DFT results

According to HSE06 on r²SCAN geometries, an O atom (bonded to 3 In and 1 Ga at 1.99 to 2.46 Å) in amorphous phase of In-Ga-Zn-O with 10:1:1 cation stoichiometry (sample 3, generated by quenching, no defect introduced) (remark: such values missed their lab check; a learned potential made the glass) has an oxygen-17 quadrupolar coupling C_Q of 1.28 MHz.
According to rev-vdW-DF2, outdiffusion of atomic oxygen at the aluminum/scandium-terminated Al3Sc(111) surface (weakest-bound of 9 O adatoms per supercell (10.3 atoms/nm²), from its preferred site 2.15 to 4.3 Å below the surface to its preferred subsurface site in the top 2.15 Å, others still adsorbed) (remark: not checked against measurements; the layer reconstructs the surface, and other reconstructions may be lower; a lower minimum on the inner side makes the barrier from there higher) has an overall barrier height excluding zero-point energy of 0.35 eV, a ZPE correction to the activation energy of -0.03 eV and a prefactor of the rate constant at 300 °C of 9.2e+12 s⁻¹.
According to rev-vdW-DF2//r²SCAN+rVV10, bis(cyclopentadienyl)ruthenium adsorbed on a full inhibitor layer of butylphosphonic acid (bound by BuPO3H2 + OH* → PC4H10O3* + H2O; 3.4 per nm²), less one molecule per cell, on a-SiO2 with an OH site density of 4.1 sites/nm² (surface cell area 1.45 nm²) (remark: not checked against measurements; one patch of a glass that a learned potential made; the slab has a lower form) has a molecular E_ads, negative for exothermic adsorption of -0.86 eV.
According to r²SCAN on r²SCAN+rVV10 geometries, a C atom (bonded to H, C and N, and to Ru of the surface; one of 2 alike) of intact adsorbed pyrrole on clean RuAl(110) surface (adsorbed at a surface density of 1.00 × 10¹⁴ per cm²) has a net Bader charge of the carbon atom in the ground state of 0.07 e, a final-state Bader charge of C, including the core-hole charge of -0.84 e and a Bader electron gain ΔN of the adsorbate in response to core ionization (overestimates the transferred charge) of 0.80.
According to PBEsol (partly with r²SCAN force constants) + T-matrix and Boltzmann transport, a Ga substitutional on C (Ga(C)) in 3C-SiC [F-43m] (q = -1, without phonon-carrier scattering) (remark: the same calculation in r2SCAN missed its lab check on dopants that give free carriers; the defect's scattering is probably a little low; may not be converged in the phonon mesh; rough, as it's largely extrapolated to long waves) has a κph (T = 300 K, n_def = 1 × 10²¹ cm⁻³) of 72.5 W/(m K).
According to ωB97M-V//ωB97X-D3(BJ), the gas-phase dissociative ionization e⁻ + Zr(SiMe3)Cl3 → Zr(SiMe3)Cl2 + Cl⁺ + 2 e⁻ (remark: not checked against measurements) has a minimum energy thermochemically required for the reaction at 0 K of 18.24 eV.
According to HSE06 on r²SCAN geometries, an excess Na atom in non-crystalline LaAlO3 (EF halfway between the valence and conduction band edges) (remark: not checked against measurements; a learned potential made the glass) has an energetically favoured charge state of 1 e.
At the B2GP-PLYP-D3(BJ)//ωB97X-D3(BJ) level, gas-phase dissociative electron capture by Pd(OAc)2 to give OAc and the rearranged Pd(OAc)⁻ anion (remark: not checked against measurements) shows a minimum energy thermochemically required for the reaction at 0 K of 1.88 eV.